Calculated properties

orthorhombic TiV3 (space group Cmcm)
functional: MS1
N(E) within ~0.2 eV of EF: 1.559 states/eV per atom